* Sn4SSe7 (Pm), I substituting for Se (site 4 of 7), 1 in 14: PBE+D3(BJ) (remark: doubtful) substitution energy E_sub -0.26 eV
* (101̄0) Mg₃SSe₂ surface (P3̄m1, no. 164), 6.6 Å film: HSE06@PBE computed band gap 1.73 eV